Computed values

Ag2ZnI4 (Aem2) by GFN1-xTB (tight binding) → θ_D^el 116.3 K